{"formula": "monoclinic Li₂InBiS₄ (lithium indium bismuth sulfide)", "sg": "C2/m", "xc": "PET-MAD-S 1.6+D3(BJ) (machine-learned potential)", "bulk modulus B0 [GPa]": 50}
{"formula": "tetragonal CaCdSn₂ intermetallic", "sg": "P4/mmm", "case": "+2.4% equibiaxial strain in (001), other strain components zero", "xc": "PBE", "density of electronic states g(E) within roughly 0.2 eV on either side of the Fermi level [states/eV per atom]": 0.425, "mean in-plane stress σ∥ (positive = tensile) [GPa]": 2.092}